Calculated properties

According to DFT-r2SCAN, LiAl2AsS2 (I-4m2) has a r2SCAN-calculated ε_inf of 5.08. According to rev-vdW-DF2, CaO2 (No. 64) has a net spin moment of 0.0 μB per atom. At the DFT-r2SCAN level, BaFe2Sb2 (No. 139) shows a net spin moment of 0.0 μB per atom. According to DFT-r2SCAN, Cs8CdIn10 (No. 126) has a mass per unit volume of 4.23 g/cm^3 and a cohesive energy of the solid of 1.86 eV per atom.